BaSrAg2Zn2 (P-3m1), (11-20) surface, 9.2 Å film by optB88-vdW (remark: doubtful) => average DOS within approximately ±0.2 eV of the Fermi level 0.462 states/eV per atom
Mn2FeAs (F-43m) by DFT (LDA) => average DOS within approximately ±0.2 eV of the Fermi level 0.840 states/eV per atom, avg. Fermi velocity vF 1.657 10⁵ m/s, spin polarisation near the Fermi level 91.22 %, highest spin magnetic moment among all atomic sites 2.491 μ_B
Co5CuGa4 (P4/mmm) by HSEsol => average DOS within approximately ±0.2 eV of the Fermi level 0.308 states/eV per atom, spin polarisation near the Fermi level -12.90 %, highest spin magnetic moment among all atomic sites 1.829 μ_B
Ti2Pt, slab cut parallel to the (100) plane, thickness ≈ 8 Å, Ag substituted for the outermost Pt by MS0 => average DOS within approximately ±0.2 eV of the Fermi level 1.130 states/eV per atom
CoAl5 (P-3m1) by PBEsol+SOC => average DOS within approximately ±0.2 eV of the Fermi level 0.461 states/eV per atom, highest spin magnetic moment among all atomic sites 0.559 μ_B, largest magnitude of the atomic orbital moment μL 0.018 μ_B
Hf2IrSi2(100) (P4/mbm), 12.4 Å thick film by rev-vdW-DF2 => average DOS within approximately ±0.2 eV of the Fermi level 0.344 states/eV per atom
ScZrInGa (P4mm) by WC => average DOS within approximately ±0.2 eV of the Fermi level 0.997 states/eV per atom
Ni6SnSe2(100) (I4mm), 7.3 Å thick film by DFT-PBEsol => average DOS within approximately ±0.2 eV of the Fermi level 0.797 states/eV per atom